Computed values

At the LDA level, In$_4$Au [Ccce, no. 68] shows a DOS within ~0.4 eV of E$_F$ of 0.419 states/eV per atom.